{"compound": "monoclinic AgAl₃Te₅", "space_group": "C2, no. 5", "method": "HSE06", "calculated band-gap energy [eV]": 2.43}
{"compound": "tetragonal Sr₂NiRuO₆", "space_group": "I4/m, no. 87", "method": "r2SCAN", "remark": "the magnetic order is undecided", "largest atom-resolved magnetic moment [μ_B]": 1.55, "magnetisation μ0M [T]": 0.39, "abs((N_↑ − N_↓)/(N_↑ + N_↓)) at EF [%]": 100, "magnetic energy difference ΔE = E_other − EFM (lowest-energy other order) [meV per magnetic atom]": 7.9}